compound  case  theory  remark  net number of Hf atoms deposited per unit area per cycle at 400 °C [atoms/nm²]  net number of Si atoms deposited per unit area per cycle at 400 °C [atoms/nm²]
thermal ALD of HfSi on Si-terminated HfSi(210) (axes b < c < a) from Hf(N(CH3)2)4, then SiH4, then H2  doses: 10 Pa for 2 s then 100 Pa for 10 s then 100 Pa for 10 s, with 5 s purges  a mean-field microkinetic model on optB88-vdW//rev-vdW-DF2 (worse than guessing on published processes)  this model missed its lab check; growth from the precursor alone may be false; the model has no sink for the precursor's carbon, so any that stays limits growth; saturation is unsure, as dense layers rebuild the surface; self-limited growth, off the film's composition; the amount may depend on the film's assumed reach  7.0  14